DFT results

[HSE06] hexagonal BaCdGa [No. 194], cell parameters taken from BaCdSn: calculated band gap = 0.00 eV
[PBEsol] rhombohedral In6GaAlAs8 [No. 160]: calculated band gap = 0.00 eV
[TASK] tetragonal Au2ZnSiTe4 [No. 82]: calculated band gap = 0.52 eV
[HSE06] tetragonal EuPtAgGe2 [No. 119] (remark: not the ground state): calculated band gap = 0.00 eV
[LDA] orthorhombic In2AlAs2Bi [No. 44]: calculated band gap = 0.00 eV
[HSE06] Y4Co4InGa [C2/m] (remark: doubtful: it relaxed to a cell whose proportions differ from the given one's by over 8%): calculated band gap = 0.00 eV
[DD-PBE0] trigonal Mg2SeS [No. 156], SL with (m, n) = (2, 2): calculated band gap = 4.34 eV
[AM05] monoclinic CuAlSTe [No. 9]: calculated band gap = 1.27 eV